{"compound": "Cu2AgAsS4", "space_group": "I-42m", "method": "r2SCAN", "difference 1/ε∞ − 1/ε0 behind the cooling": 0.0118}